Computed values

Crystal, Symmetry, Case, Method, Result
NbWNi6, "P4/mmm, tetragonal", partner: Ru(0001), r2SCAN+rVV10, interfacial adhesion work W_adh with Ru(0001) at the r²SCAN+rVV10 level 5.67 J/m2
La3Ni6Zn5, "Immm, orthorhombic", "partner: Ru(0001), face: (1 0 0)", r2SCAN+rVV10, interfacial adhesion work W_adh with Ru(0001) at the r²SCAN+rVV10 level 3.69 J/m2
La2Ni2Si, "Immm, orthorhombic", -, r2SCAN+rVV10, interfacial adhesion work W_adh with Ru(0001) at the r²SCAN+rVV10 level 2.16 J/m2; interface energy with Ru(0001) (r2SCAN+rVV10) 2.05 J/m2; r2SCAN+rVV10 wetting ratio with Ru(0001) 0.335